- Ni(CH₂CHCH₂)₂ dissociation into Ni(CH₂CHCH₂) and CH₂CHCH₂ on the Ni-terminated (100) surface of δ-Ni₂Si (lattice axes b < a < c): r²SCAN+rVV10//rev-vdW-DF2 (remark: the same calculation in rev-vdW-DF2 missed its lab check) activation energy from the adsorbed reactant 0.33 eV
- OCHC(C)CHO* → CHC(C)CHO* + O* on Ir(100): rev-vdW-DF2 (remark: this method missed its lab check) activation energy from the adsorbed reactant 1.50 eV
- reaction HI* → H* + I* on Ru(0001) precovered with 1.3 cod per nm², 1.59 nm² cell, cod: 1,5-cyclooctadiene: optB88-vdW//rev-vdW-DF2 (remark: the same calculation in rev-vdW-DF2 missed its lab check on clean surfaces' barriers; the saddle is mainly another motion than the bond's breaking) activation energy from the adsorbed reactant 0.22 eV, Ea,rev (from separately adsorbed products) 2.56 eV
- reaction Ti(C6H6)* → Ti(cyclo[CCHCHCHCHCH])* + H* on Si/Ti-terminated C54-TiSi2(131) (axes a < b < c): RPBE//rev-vdW-DF2 activation energy from the adsorbed reactant 1.06 eV
- CH₃N(CH₃)CH₂CH(O)N(CH₃)CH₃* → CH₃N(CH₃)CH(O)CHN(CH₃)CH₃* + H* on Co(0001): rev-vdW-DF2 (remark: this method missed its lab check) activation energy from the adsorbed reactant 1.06 eV
- the reaction MoCl5* → MoCl4* + Cl* on Mo(321) precovered with 10.8 H per nm², 1.11 nm² cell: r²SCAN+rVV10//rev-vdW-DF2 (remark: the same calculation in rev-vdW-DF2 missed its lab check on clean surfaces' barriers; it may split as it lands; the saddle has no imaginary mode on a rigid slab; the layer rearranges into a higher form than its reference, and a lower one may exist; further bonds break past the saddle) activation energy from the adsorbed reactant 0.26 eV
- the reaction cyclo[CCH2CHCHCCH2CHCH]* → cyclo[CCH2CHCHCCHCHCH]* + H* on Rh(100): r²SCAN+rVV10//rev-vdW-DF2 (remark: the same calculation in rev-vdW-DF2 missed its lab check) activation energy from the adsorbed reactant 0.53 eV
- elementary step N(CH₃)₂* → CH₃NCH₂* + H* on the Al/Cu-terminated θ-CuAl₂(101) surface: optB88-vdW//rev-vdW-DF2 (remark: the same calculation in rev-vdW-DF2 missed its lab check) activation energy from the adsorbed reactant 1.54 eV
- surface reaction Hf(NH)Cl₂_ads → HfCl₂_ads + NH_ads at the Hf/N-terminated (100) surface of HfN: r²SCAN+rVV10//rev-vdW-DF2 (remark: the same calculation in rev-vdW-DF2 missed its lab check) activation energy from the adsorbed reactant 2.16 eV
- the reaction Zr(CH3CH(CH2)CH3)Br3* → Zr(CH3C(CH2)CH3)Br3* + H* on Al-terminated D023-ZrAl3(110): optB88-vdW//rev-vdW-DF2 (remark: the same calculation in rev-vdW-DF2 missed its lab check; the barrier may be too low, as DFT didn't follow the whole path) activation energy from the adsorbed reactant 0.53 eV
- decomposition of surface-bound CNH to surface-bound CN and H on Si-terminated IrSi(011) (b < a < c) bearing an Si precoverage of 15.3 per nm², 1.57 nm² cell: rev-vdW-DF2 (remark: this method missed its lab check on clean surfaces' barriers; the surface itself rearranges; an adsorbed state may be short-lived; the barrier may be far too high, as the path may not begin at the reactant's lowest pose; the layer is metastable) activation energy from the adsorbed reactant 1.09 eV
- dissociation of adsorbed SiIN(CH₃)₂ into adsorbed N(CH₃)₂ and SiI on the (110) surface of tetragonal MoSi₂, Mo/Si-terminated: optB88-vdW//rev-vdW-DF2 (remark: the same calculation in rev-vdW-DF2 missed its lab check; an adsorbate has partly split) activation energy from the adsorbed reactant 1.00 eV
- the reaction CH3C(CH2)CH2* → tmm* + H* on Al/Cu-terminated η2-CuAl(001) (axes b < c < a), tmm: trimethylenemethane: RPBE//rev-vdW-DF2 (remark: the barrier may be too low, as DFT didn't follow the whole path) activation energy from the adsorbed reactant 1.00 eV
- the reaction CH3CH(CH3)NC(CH3)N* → CH3C(CH3)NC(CH3)N* + H* on Al/Ni-terminated NiAl(110) precovered with 12.8 Al per nm², 0.94 nm² cell: r²SCAN+rVV10//rev-vdW-DF2 (remark: the same calculation in rev-vdW-DF2 missed its lab check on clean surfaces' barriers; the surface itself rearranges) activation energy from the adsorbed reactant 1.64 eV, Ea,rev (from separately adsorbed products) 0.54 eV, transition-state energy relative to that on the clean surface, both referenced to the gas phase -0.08 eV
- the reaction Ni(dmap)2* → Ni(CH3N(CH3)CHCH(CH3)O)(dmap)* + H* on Ni/Si-terminated NiSi(111) precovered with 3.9 I per nm², 1.54 nm² cell, dmap: 1-dimethylamino-2-propoxide: r²SCAN+rVV10//rev-vdW-DF2 (remark: the same calculation in rev-vdW-DF2 missed its lab check on clean surfaces' barriers; the barrier may be far too high, as the path may not begin at the reactant's lowest pose; the layer rearranges into a higher form than its reference, and a lower one may exist) activation energy from the adsorbed reactant 2.43 eV
- bond cleavage in Ta(CH₃)₂(NH)Cl₂* yielding Ta(CH₃)₂NCl₂* + H* on ε-TaN(101̄1) terminated by N atoms: RPBE//rev-vdW-DF2 (remark: the barrier may be far too high, as the path may not begin at the reactant's lowest pose) activation energy from the adsorbed reactant 1.10 eV
- reaction Ru(acac)2(CO)2* → Ru(CH3C(O)CHC(CH2)O)(acac)(CO)2* + H* on Al/Ru-terminated RuAl(110), acac: acetylacetonate: r²SCAN+rVV10//rev-vdW-DF2 (remark: the same calculation in rev-vdW-DF2 missed its lab check; the slab's lower magnetic state isn't used) activation energy from the adsorbed reactant 0.06 eV, saddle-point energy with respect to the gaseous reactant -3.63 eV
- the reaction SiH2Cl2* → SiH2Cl* + Cl* on Si-terminated CoSi2(111) precovered with 5.4 Co per nm², 1.12 nm² cell: RPBE//rev-vdW-DF2 (remark: an adsorbed state may be short-lived; it may split as it lands; the barrier may be far too high, as the path may not begin at the reactant's lowest pose; the program warned about an electronic state) activation energy from the adsorbed reactant 1.77 eV
- the reaction WOF4* → WOF3* + F* on Si-terminated tetragonal WSi2(112) precovered with 14.5 F per nm², 1.24 nm² cell: r²SCAN+rVV10//rev-vdW-DF2 (remark: the same calculation in rev-vdW-DF2 missed its lab check on clean surfaces' barriers; the surface itself rearranges; the layer has a lower arrangement that the search missed; the layer rearranges into a higher form than its reference, and a lower one may exist; may include a further rebuilding of the surface) activation energy from the adsorbed reactant 2.07 eV
- CH₃CH₂CH₃_ads → CH₃CHCH₃_ads + H_ads on aluminum-terminated Ni₂Al₃(101̄1): rev-vdW-DF2 (remark: this method missed its lab check) activation energy from the adsorbed reactant 1.03 eV, saddle-point energy with respect to the gaseous reactant 0.72 eV
- elementary step SiH₃Cl* → SiH₂Cl* + H* on the Si termination of Mo₃Si(110) at 17.7 nm⁻² F precoverage, 1.35 nm² cell: optB88-vdW//rev-vdW-DF2 (remark: the same calculation in rev-vdW-DF2 missed its lab check on clean surfaces' barriers; the surface itself rearranges; the layer rearranges into a higher form than its reference, and a lower one may exist) activation energy from the adsorbed reactant 2.92 eV, Ea,rev (from separately adsorbed products) 1.26 eV, saddle-point energy with respect to the gaseous reactant 2.54 eV
- reaction Mo(CH3NCH2)(N(CH3)2)3* → Mo(N(CH3)2)3* + CH3NCH2* on Si-terminated Mo5Si3(110): rev-vdW-DF2 (remark: this method missed its lab check; further bonds break past the saddle) activation energy from the adsorbed reactant 1.13 eV
- decomposition of chemisorbed or physisorbed Ti(CH₃) to surface-bound Ti(CH₂) and H on Si/Ti-terminated Ti₅Si₃(0001): optB88-vdW//rev-vdW-DF2 (remark: the same calculation in rev-vdW-DF2 missed its lab check; the program warned about an electronic state) activation energy from the adsorbed reactant 0.83 eV